Calculated properties

With r²SCAN, we obtain for a pair of carbon and fluorine interstitials in CuAl<sub>2</sub> (copper dialuminide) (I4/mcm, no. 140) (theta phase, supercell of 96 atoms when defect-free) a C–F distance in the lowest-energy configuration found of 3.10 Å.